First-principles data

AuGaO2 (R-3m), at 300 K by DFT (r2SCAN) -> median free path (heat carriers) 62 nm, median speed (heat carriers) 2.7 km/s, median lifetime (heat carriers) 24 ps
rhombohedral double perovskite La2NiMnO6, at T = 600 K by r²SCAN+U -> median free path (heat carriers) 1.0 nm, median speed (heat carriers) 2.2 km/s, median lifetime (heat carriers) 0.53 ps
witherite (BaCO3) (Pnma), at 300 K by DFT (r2SCAN) -> median free path (heat carriers) 13 nm, median speed (heat carriers) 2.2 km/s, median lifetime (heat carriers) 5.6 ps
Pa6NpN12 (R-3, no. 148), at T = 600 K by DFT (r2SCAN) -> median free path (heat carriers) 32 nm, median speed (heat carriers) 2.9 km/s, median lifetime (heat carriers) 11 ps
EuI2 (P2_1/c, no. 14), at T = 300 K by r²SCAN+rVV10 -> median free path (heat carriers) 13 nm, median speed (heat carriers) 1.2 km/s, median lifetime (heat carriers) 9.5 ps
Cu3VTeS3 (R3m, no. 160), at T = 600 K by DFT (r2SCAN) -> median free path (heat carriers) 50 nm, median speed (heat carriers) 2.1 km/s, median lifetime (heat carriers) 22 ps
Bi2Si3O9 (P6_3/m, no. 176), at T = 300 K by DFT (r2SCAN) -> median free path (heat carriers) 54 nm, median speed (heat carriers) 2.4 km/s, median lifetime (heat carriers) 18 ps
Ba2CrWO6 (I4/mmm, no. 139), at T = 600 K by r²SCAN+U -> median free path (heat carriers) 7.6 nm, median speed (heat carriers) 2.8 km/s, median lifetime (heat carriers) 3.0 ps